DFT results

| Formula | Symmetry | System | Theory | Remark | Result |
|---|---|---|---|---|---|
| short-circuited Pt/BaTiO₃/Pt heterostructure (tetragonal P4mm film, all layers (001)-oriented) | - | 17 cation planes thick, ending in BaO, fcc Pt strained to fit the film, abrupt single-domain model, with Sr in place of all the outermost cations at its top interface, polarized away from the top interface | RPBE on r2SCAN+rVV10 geometries | the same calculation in HSE06 missed its lab check | E_C − E_F at the interface that the polarisation points away from 0.78 eV; conduction-band offset from the electrode Fermi level (P toward the interface) 1.00 eV; hole barrier height for polarization directed away from the interface 1.14 eV; p-type SBH (polarization into the interface) 0.91 eV |
| NbN | P6̄m2 | vacancy-mediated Os diffusion, on N's site, paired with a vacancy of N | PBEsol on r2SCAN geometries | not checked against measurements; may not be converged with the cell's size | solute–vacancy binding energy (positive = attractive) 1.94 eV |
| Al2SiO5 on GaN(0001) | - | Ga atom (bonded to 1 H at 1.83 Å and 4 N at 1.96 to 2.02 Å; bonded to the added H; 4.2 Å into the GaN from the interface at the N face (000-1) of GaN) at interstitial H (charge -1; 4.9 Å into the GaN from the interface at the N face (000-1) of GaN) in a stack | PBEsol ΔSCF on HSE06 geometries | atoms' shifts narrowly missed their lab check; one small model of the interface | Ga 2p binding energy minus its average over interior sites of the GaN without the defect -0.62 eV; Ga 2p initial-state shift with respect to the average binding energy in the interior of the GaN without the defect -0.63 eV; final-state shift ΔE_fin(Ga 2p) relative to the defect-free GaN interior mean 0.01 eV |
| the aqueous cleavage of the Si-N bond of Si(NHSiH3)2(NH2)-NHSiH3 (a cluster model of silicon nitride) by HO2⁻ (keeping its O-O bond) | - | 3 further explicit waters, etchant at 1 mol/L, associative path | LC-ωPBE-D3(BJ)/SMD//B3LYP-D4 | this method missed its lab check | ΔG_PC relative to isolated reactants (T = 25 °C) -23.0 kJ/mol |
| Ca diffusion along the Rh(111)/Al-terminated α-Al₂O₃(0001) coincidence interface | - | matched at 3:1 surface cells, rotated by 30°, Al2O3 strained by -2.2% and -2.2% | PBEsol | the same calculation in r2SCAN missed its lab check; an idealized interface; the cell's two interfaces act on each other across the thin layer | total activation energy for diffusion along [1̄01] 2.53 eV; total activation energy for diffusion along [12̄1] 2.53 eV; activation energy in the easiest direction minus the bulk value -0.98 eV; activation enthalpy of s·δ·D_gb relative to volume diffusion, lowest-energy direction -3.01 eV |
| monoclinic β-Ga₂O₃ (C2/m) with 8.33% of the Ga atoms replaced by Re (3.2×10²¹ cm⁻³) | - | periodic array of neutral dopants, site beside 6 O, at the undoped r2SCAN lattice, no spin-orbit coupling | r2SCAN | the same calculation in HSE06 missed its lab check; dopant states pin the Fermi level, so the carrier count is an estimate | E_F − E_V 3.880 eV; energy upshift ΔE of the fundamental absorption edge 0.898 eV |
| 2H-WS2 (P63/mmc) with N on 1% of the S sites (3.7×10²⁰ cm⁻³) | - | bulk layered crystal, periodic array of neutral dopants, at the undoped r2SCAN+rVV10 lattice, site symmetry 3m | r2SCAN+rVV10 | not checked against measurements | mean bond distance between the nitrogen atom and its first neighbours 2.021 Å; displacement of the N atom from its ideal lattice site 0.57 Å; avg. NN bond length of the replaced host atom (undoped) 2.409 Å |
| scission of SiH₃N(CH₃)₂* into N(CH₃)₂* and SiH₃* on Si-terminated WSi₂ (112) in its tetragonal form, precovered with 6.4 Br atoms per nm² | - | 1.24 nm² cell | harmonic transition-state theory on rev-vdW-DF2 | this method missed its lab check on clean surfaces' barriers; the layer has a lower arrangement that the search missed; the surface itself rearranges; may be too fast, as any rise to the separated fragments isn't counted | decadic logarithm of the reactive sticking coefficient at 300 °C in the absence of blocking by the layer -19.0 |
| gas-phase addition reaction of MoOCl₃ with Si₂H₆ giving Mo(SiH₃O)(SiH₃)Cl₃ | - | - | ωB97X-D3(BJ) | - | Hirshfeld atomic charge q(Mo) in the product 0.62 e; Hirshfeld partial charge on Si at the reaction center of the product 0.45 e |
| a Ga vacancy near the interface of pseudomorphic Al0.25Ga0.75N on GaN(0001) | - | 1.0 Å into the Al0.25Ga0.75N from interface 2, the N face, (000-1), of GaN against Al0.25Ga0.75N, at a site bonded to 4 N | TASK | one site in one model; the defect moves or rebonds away from this site; not converged with the cell's size; the same calculation in HSE06 missed its lab check | (+3/0) charge transition level above the VBM of GaN 0.03 eV |
| interstitial Sn in amorphous La₂O₃ | - | charge +1, Fermi level at mid-gap, mean over cells' lowest sites | r2SCAN | not checked against measurements; a learned potential made the glass; charge or spin leaves the guest in some cells; the glass settled further in some cells | E_sol vs. bulk Sn 0.55 eV; formation energy with μ_Sn set to the energy of an isolated Sn atom -2.58 eV |
| gaseous Co(C2Me2)(CO)2(NO)⁺ | - | doublet, cation of: (2-butyne)dicarbonyl(nitrosyl)cobalt | ωB97X-D3(BJ) | - | vibrational zero-point energy 2.962 eV |